Within DFT-r2SCAN, Rb2Fe2US4 (C2/m) is found to have a Fe spin moment magnitude (with SOC) of 3.01 μ_B, a U spin moment magnitude (with SOC) of 2.10 μ_B and a total spin moment (SOC included) of 4.10 μB per formula unit. KCu2AsS3 (P-1) was studied in DFT-r2SCAN, where its CBM effective mass equals 1.70 m₀. Within DFT-r2SCAN, Sc8PSe3S3 (R-3m) is found to have an average Bader charge of Sc of 1.49 e, an average Bader charge of P of -1.99 e, an average Bader charge of Se of -1.54 e and an average Bader charge of S of -1.78 e. Mg5Zn3 (I4/mcm) was studied in DFT-r2SCAN, where its Fermi-level density of states equals 0.38 per eV per atom. Within DFT-HSE06, Ca3Y3AgS8 (R-3m) is found to have a calculated E_gap of 1.10 eV. Ba2Pt3CuSn4 (P-4m2) was studied in DFT-r2SCAN, where its absorption cross section per unit volume of a small sphere in water from 400 to 700 nm equals 28 μm²/μm³ and its absorption cross section per unit volume of a small sphere in water from 700 to 1350 nm equals 6.1 μm²/μm³. Within r2SCAN+rVV10 shifted to the HSE06 gap, KCaDyCl6 (P-31c) (remark: 4f levels left out) is found to have a direct optical absorption onset E_onset at 1 μm⁻¹ of 6.90 eV, a calculated excess of the optical onset over the energy gap of 0.09 eV, a direct optical absorption onset E_onset at 10 μm⁻¹ of 7.01 eV, an absorption coefficient at 589 nm from direct transitions of 0.00 per μm and an ideal solar cell efficiency η (thickness L = 0.5 μm, direct absorption) of 0.0 %. La2Cu3AuGe4 (P-4m2) was studied in DFT-r2SCAN, where its G-modulus equals 47.2 GPa, its Young's modulus E equals 123 GPa, its Poisson's ratio ν equals 0.30, its mass per unit volume equals 8.44 g/cm³, its bulk modulus of elasticity equals 102 GPa and its Ranganathan–Ostoja-Starzewski anisotropy index equals 0.29. Within DFT-r2SCAN, V4Cr3Rh (P4/mmm) is found to have an imaginary part of the interband dielectric function at 3 eV of 29 and an imaginary part of the interband dielectric function at 5 eV of 9.2. Within DFT-r2SCAN, HoNi4B (P6/mmm) is found to have a Re(ε) at 633 nm of -5.6 and an ε″(633 nm) of 27. Within DFT-r2SCAN, Hf2ZrRhAu2Al3 (Amm2) is found to have an average Bader charge of Hf of 1.72 e, an average Bader charge of Zr of 1.67 e, an average Bader charge of Rh of -3.65 e, an average Bader charge of Au of -2.97 e and an average Bader charge of Al of 1.50 e. AgPSe3 (P21/c) was studied in r2SCAN+rVV10, where its average Bader volume of Ag equals 19.4 Å^3, its average Bader volume of P equals 14.8 Å^3 and its average Bader volume of Se equals 27.7 Å^3. Within r2SCAN+rVV10, CuTeSCl (P21/c) is found to have a volume of 23.9 Å^3/atom. Mo3Mn (Pm-3n) was studied in r2SCAN with spin–orbit coupling, where its orbital moment μL of Mn for spins parallel to the a axis equals 0.016 μ_B. Cs5OCl2F (Cmc21) was studied in r2SCAN+rVV10, where its calculated minimum direct band gap equals 2.10 eV. Within DFT-r2SCAN, Ni3Sn2 (R-3m) is found to have an absorption cross section per unit volume of a small sphere in water from 400 to 700 nm of 20 μm²/μm³ and an absorption cross section per unit volume of a small sphere in water from 700 to 1350 nm of 4.0 μm²/μm³. Within r2SCAN+rVV10, KAu2SbS4 (I222) is found to have a principal component of the electric field gradient at the potassium site of -0.94 ×10²¹ V/m², a potassium electric field gradient (EFG) asymmetry parameter of 0.82, a magnitude of e²qQ/h at the K site of 1.38 MHz, a highest pure quadrupole resonance frequency of potassium of 0.761 MHz, a principal component of the electric field gradient at the antimony site of 1.29 ×10²¹ V/m² and an antimony electric field gradient (EFG) asymmetry parameter of 0.80. CaV2Ru3 (P4/mmm) was studied in DFT-r2SCAN, where its principal component of the electric field gradient at the calcium site equals -2.26 ×10²¹ V/m², its calcium electric field gradient (EFG) asymmetry parameter equals 0.00, its magnitude of e²qQ/h at the Ca site equals 2.23 MHz, its highest pure quadrupole resonance frequency of calcium equals 0.478 MHz, its principal component of the electric field gradient at the vanadium site equals 0.51 ×10²¹ V/m² and its vanadium electric field gradient (EFG) asymmetry parameter equals 0.00. Within DFT-r2SCAN, Cu5Zn4Te3O18 (C2/c) is found to have a formation energy of -1.11 eV atom⁻¹. Within DFT-r2SCAN, Ho2CF2 (P-3m1) is found to have an average Bader charge of Ho of 1.96 e, an average Bader charge of C of -2.23 e and an average Bader charge of F of -0.85 e. Within r2SCAN+rVV10, Cs2Bi2ZnS5 (Pnma) is found to have a c-axis electron effective mass of 0.23 m₀, an electron effective mass along [010] of 0.78 m₀ and an a-axis electron effective mass of 48 m₀. Within DFT-r2SCAN, ZrAlGe (Cmcm) is found to have an average Bader volume of Zr of 15.4 Å^3, an average Bader volume of Al of 18.1 Å^3 and an average Bader volume of Ge of 21.4 Å^3. Ca3Ga2Si4 (C2/m) was studied in DFT-r2SCAN, where its average Bader charge of Ca equals 1.36 e, its average Bader charge of Ga equals -0.49 e and its average Bader charge of Si equals -0.77 e. Within DFT-r2SCAN, Na3Zn4F12 (Im-3) is found to have a CIE 1976 lightness of 12, a CIELAB a* of -2, a b* of 11 and a chroma C* of 12.